Computed values

| compound | symmetry | case | functional | result |
|---|---|---|---|---|
| orthorhombic MnFeCo2Pt2Ni2 | Pmmm, No. 47 | 2/2 SL | DFT-PBE | near-Fermi-level density of states (DOS, window half-width ≈ 0.4 eV) 0.970 states/eV per atom; spin polarisation in the vicinity of the Fermi level -25.88 %; largest on-site spin moment 3.317 μ_B |
| tetragonal Sn6SiGe | P-4m2, No. 115 | 2/2 SL | DFT (LDA) | near-Fermi-level density of states (DOS, window half-width ≈ 0.4 eV) 0.081 states/eV per atom |
| hexagonal HfTaNb2C4 | P-6m2, No. 187 | 1/1 SL | DFT-PBE | near-Fermi-level density of states (DOS, window half-width ≈ 0.4 eV) 0.321 states/eV per atom |
| TaNbAsP | Pmn21 | 2 + 2 superlattice | DFT-PBE | near-Fermi-level density of states (DOS, window half-width ≈ 0.4 eV) 0.245 states/eV per atom |
| tetragonal CeLaTa2SeS | P4mm, No. 99 | 1/1 SL | DFT (LDA) | near-Fermi-level density of states (DOS, window half-width ≈ 0.4 eV) 1.441 states/eV per atom |